Relaxed structures from a DFT study of these cases:
- Ag on Ti's site in TiSi (Pnma)
- Ag on Si's site in TiSi (Pnma)
- interstitial Ag in TiSi (Pnma)
- an added Ag atom in TiSi (Pnma)
- dissolved Ag in TiSi (Pnma)
- Ag migration by the interstitial mechanism in TiSi (Pnma)
- Ag migration by the vacancy mechanism in TiSi (Pnma)

They can include metastable forms and reference structures, such as a clean host or a free molecule. Learned potentials proposed many of the starting structures, and made any amorphous part.

The perfect supercell (48 Si and 48 Ti atoms), relaxed in r2SCAN:
96
Lattice="6.5067 0 9.9802 6.5067 0 -9.9802 6.5067 10.8941 0" pbc="T T T"
Si 12.723 9.986 -8.209
Ti 10.9 8.17 -8.124
Si 6.79 0.908 -6.763
Ti 8.612 2.723 -6.847
Ti 8.612 6.355 -6.847
Si 13.296 8.17 -6.762
Si 10.043 4.539 -5.714
Si 10.043 8.171 -5.714
Ti 5.359 2.724 -5.63
Ti 11.865 6.355 -5.63
Ti 11.866 9.986 -5.629
Ti 7.647 0.908 -4.352
Ti 7.647 4.539 -4.352
Ti 14.153 8.171 -4.351
Si 9.469 2.723 -4.268
Si 9.469 6.355 -4.268
Si 9.469 9.986 -4.267
Si 15.976 9.986 -4.267
Si 6.216 2.723 -3.219
Si 6.216 6.355 -3.219
Si 12.723 6.355 -3.219
Si 12.723 9.986 -3.219
Ti 4.394 0.908 -3.135
Ti 10.9 0.908 -3.134
Ti 10.9 4.539 -3.135
Ti 10.9 8.171 -3.134
Ti 8.612 2.723 -1.857
Ti 8.612 6.355 -1.857
Ti 15.119 6.355 -1.857
Ti 8.612 9.986 -1.857
Ti 15.119 9.986 -1.856
Si 6.79 0.908 -1.773
Si 6.79 4.539 -1.772
Si 13.296 4.539 -1.773
Si 6.79 8.17 -1.772
Si 13.296 8.17 -1.772
Si 3.536 0.908 -0.724
Si 10.043 0.908 -0.724
Si 3.536 4.539 -0.724
Si 10.043 4.539 -0.724
Si 10.043 8.171 -0.723
Si 16.55 8.171 -0.724
Ti 5.359 2.723 -0.64
Ti 11.865 2.723 -0.64
Ti 5.359 6.355 -0.64
Ti 11.865 6.355 -0.639
Ti 11.866 9.986 -0.639
Ti 18.372 9.986 -0.639
Ti 1.14 0.908 0.638
Ti 7.647 0.908 0.638
Ti 7.647 4.539 0.638
Ti 14.153 4.539 0.638
Ti 7.647 8.17 0.639
Ti 14.153 8.171 0.638
Si 2.963 2.723 0.722
Si 9.469 2.723 0.723
Si 9.469 6.355 0.723
Si 15.976 6.355 0.723
Si 9.469 9.986 0.723
Si 15.976 9.986 0.723
Si 6.216 2.723 1.771
Si 12.723 2.723 1.771
Si 6.216 6.355 1.772
Si 12.723 6.355 1.771
Si 12.723 9.986 1.772
Ti 4.393 0.908 1.856
Ti 10.9 0.908 1.856
Ti 4.393 4.539 1.855
Ti 10.9 4.539 1.856
Ti 10.9 8.17 1.856
Ti 8.612 2.723 3.133
Ti 8.612 6.355 3.134
Ti 8.612 9.986 3.133
Ti 15.119 9.986 3.133
Si 6.79 0.908 3.218
Si 6.79 4.539 3.218
Si 13.296 4.539 3.217
Si 13.296 8.17 3.218
Si 3.536 0.908 4.266
Si 10.043 0.908 4.266
Si 10.043 4.539 4.266
Si 10.043 8.17 4.267
Ti 5.359 2.723 4.351
Ti 11.866 6.355 4.351
Ti 11.866 9.986 4.351
Ti 7.647 0.908 5.629
Ti 7.647 4.539 5.629
Ti 14.153 8.171 5.628
Si 9.469 2.723 5.713
Si 9.469 6.355 5.713
Si 6.216 2.723 6.761
Ti 10.9 4.539 6.846
Ti 10.9 8.17 6.846
Si 12.723 9.986 6.762
Ti 8.612 2.723 8.123
Si 6.79 0.908 8.208
